Task: estimate the r2SCAN-D4//rev-vdW-DF2 result for solid Zn2(C10H24N3O)2(Me)2 (C10H24N3O has SMILES CN(C)CC([O-])(CN(C)C)CN(C)C) (molecular solid, P21/c, 2 f.u. per primitive cell) (remark: the same calculation in rev-vdW-DF2 missed its lab check on differences between like compounds; melting and decomposition are ignored; this method overstates metal-organics' vapor pressures, on average over tenfold).
Answer: log10(p_vap/Pa) at 25 °C -5.9, log10(p_vap/Pa) at 125 °C 0.5, log10(p_vap/Pa) at 175 °C 2.6, log10(p_vap/Pa) at 225 °C 4.3 and subl. temp. (VP = 1 mmHg) 435 K